* Tl2SeBr2Cl4 [I4/m, No. 87]: r2SCAN+rVV10 gap slope with pressure -127 meV/GPa, calculated gap slope with log volume 2.86 eV, calculated least direct gap slope with log volume 2.49 eV, hydrostatic bulk modulus 22.4 GPa
* RhPt3Cu [P21/m, No. 11]: DFT-r2SCAN formation energy -0.03 eV/atom
* CeRh2B2C [I4/mmm]: DFT-r2SCAN magnetic moment 0.00 μB/atom
* Pb2V2O7 [P21/c, No. 14]: r2SCAN shifted to the HSE06 gap refractive index at long wavelengths 2.20, electronic permittivity 4.83, refractive index at 589 nm 2.28, birefringence at long wavelengths 0.034, birefringence at 589 nm 0.047, Abbe number 20 [experiment: size of the birefringence = 0.279 (chervetite, single crystal, at 589 nm)]
* RbCoSeCl6 [P1, No. 1]: r2SCAN+U+rVV10 magnetic moment 0.00 μB/atom
* Ca2IrGa2 [C2/m, No. 12]: DFT-r2SCAN formation energy -0.62 eV/atom
* MnRh5Zn6 [Immm, No. 71]: DFT-r2SCAN mean Bader charge (Mn) 0.75 e, mean Bader charge (Rh) -0.58 e, mean Bader charge (Zn) 0.36 e
* LaSnSbO6 [P312, No. 149]: DFT-r2SCAN gap slope with pressure 44.2 meV/GPa, calculated gap slope with log volume -5.95 eV, calculated least direct gap slope with log volume -5.37 eV, hydrostatic bulk modulus 135 GPa